When a slab model of the monoclinic ZrO2 (-101) surface (P21/c, free-standing, 8 cation layers) (with 1 HCl taken up on each face per 35 Å² cell) is calculated with r²SCAN+rVV10 (remark: not checked against measurements; sensitive to the arrangement of H; the k-mesh can miss a band edge), the E_vac − E_VBM averaged over both surfaces is 8.04 eV, the mean electron affinity of the two faces is 3.90 eV and the theoretical VBM–CBM gap (counting any surface states) is 4.14 eV. When an In atom (with a share of the trapped electrons; neighbours O at 2.12, 2.13, 2.14 and 2.34 Å; nearest metal In at 3.00 Å; 1.79 Å from the defect) at an O vacancy (charge 0; the missing O was bonded to 3 In; nearest metals In at 1.8 Å, In at 2.2 Å, In at 2.3 Å, In at 2.8 Å and Ga at 3.8 Å) in amorphous In-Ga oxide (In:Ga = 3:1) is calculated with LAK ΔSCF on r²SCAN geometries (remark: not checked against measurements; a learned potential made the glass), the indium 3d core-level binding energy minus its mean value in the film without defects is -0.25 eV. When a C atom (bonded to 3 H and C; one of 8 alike) of gaseous tetrakis(diethylamido)zirconium (Zr(NEt2)4) (isolated molecule) is calculated with PBEsol ΔSCF on r²SCAN+rVV10 geometries (remark: its lab check passed, but lacked some of these elements), the EB(C 1s) (E_vac = 0, calibrated to one experimental line) is 289.98 eV and the carbon 1s core-electron binding energy shift (ΔCEBE) from C bonded to 4 H in gaseous CH4 is -0.86 eV. We ran PBEsol + Kubo-Greenwood on randomly distributed O interstitials in TiSi2 (space group Cmcm) (3.0 per 100 lattice sites, atoms at rest, averaged over directions) (remark: not checked against measurements) and found that its residual electrical resistivity is 88.0 μΩ-cm and its ratio of residual resistivity ρ0 to defect content is 29 μΩ cm per % of sites. We ran HSE06 on r²SCAN geometries on an O vacancy (charge +1; the missing O was bonded to 3 In and 1 Ga; nearest metals Ga at 1.8 Å, In at 2.3 Å, In at 2.6 Å, In at 2.7 Å and In at 3.7 Å) in In-Ga-Zn oxide (amorphous, 3:2:1 metal atomic ratio) (remark: not checked against measurements; a learned potential made the glass; this form is never the stable one in HSE06) and found that its square root of the second central moment of the full EPR spectrum due to In, Ga and H hyperfine interactions is 96.8 mT, its standard deviation of the full EPR spectrum due to In, Ga and H hyperfine splittings excluding the largest-contributing nucleus is 62.8 mT and its effective fraction of the ~170-atom cell over which the spin is delocalised (participation ratio) is 0.037. We ran r²SCAN on an O atom (neighbours Ga at 1.81 Å (which has 4 O), Zn at 1.87 Å (3 O), Zn at 1.98 Å (4 O)) in amorphous InGaZnO4 of low density (5.24 g/cm³) (defect-free, quenched sample 6) (remark: not checked against measurements; a learned potential made the glass) and found that its initial-state O 1s core-level binding energy shift relative to the O average in the defect-free film is 0.05 eV. When a Mo atom (in C5MoO5; bonded to 5 C, and to 3 Al of the surface) of the adsorbed product of the step Mo(CO)6 → Mo(CO)5* + CO* on bare Al(111) (coverage 0.91 per nm²) is calculated with PBEsol ΔSCF on r²SCAN+rVV10 geometries (remark: its lab check passed, but had no case like this; its calibration, in a metal, may not carry over; the product may have lower forms; less sure for a transition metal in a compound), the Mo 3d5/2 binding energy (referenced to the Fermi level, calibrated to one measured line) is 228.35 eV. When an O atom (bonded to 3 Ga; 2.87 Å from the defect) at an O vacancy holding two H (charge +2; as one H on metal and a hydroxyl; the missing O was bonded to 2 In and 1 Ga; nearest metals Ga at 1.9 Å, In at 2.3 Å, In at 2.3 Å, Ga at 3.6 Å and In at 3.7 Å) in amorphous In-Ga oxide (In:Ga = 1:1) is calculated with HSE06 on r²SCAN geometries (remark: such values missed their lab check; a learned potential made the glass), the ¹⁷O quadrupole coupling C_Q (eQV_zz/h) is 6.04 MHz. We ran RPBE on the Si vacancy on Hf/Si-terminated FeB-type HfSi(001) (ideal cut, lowest-energy termination) (remark: not checked against measurements; this ideal face wouldn't be stable in equilibrium) and found that its effective formation energy, measured from the perfectly stoichiometric bulk crystal at 300 °C is 1.48 eV. We ran r²SCAN+rVV10 on rescaled r²SCAN geometries on an interstitial hydrogen atom in IrSi (space group Pnma) (under 1 bar of H2, if no compound forms) (remark: not checked against measurements) and found that its base-10 logarithm of the solid solubility of hydrogen at 100 °C in atoms per matrix atom is -10.9, its base-10 logarithm of the solid solubility of hydrogen at 400 °C in atoms per matrix atom is -7.4 and its base-10 logarithm of the solid solubility of hydrogen at 800 °C in atoms per matrix atom is -5.8. We ran transition-state theory on rev-vdW-DF2 on r²SCAN+rVV10 geometries on one NH3 molecule in amorphous Si40O40N18C10H14 cell representing SiOCN with 11 at.% H (remark: not checked against measurements; the glass is a bond-switching model; may hold only below about 10^1 Pa; uncertain by an order of magnitude or more; a real film may be far more permeable) and found that its log10 permeability in mol/(m s Pa) at 25 °C (dilute-gas limit, median of 5 cells) is -26.3. We ran HSE06 on r²SCAN geometries on an O atom (bonded to 4 Zn at 1.93 to 2.01 Å) in In-Ga-Zn oxide (amorphous, 1:1:4 metal atomic ratio) (defect-free, quenched sample 1) (remark: such values missed their lab check; a learned potential made the glass; the sign means little, as η is near 1) and found that its ¹⁷O quadrupole coupling C_Q (eQV_zz/h) is -2.55 MHz.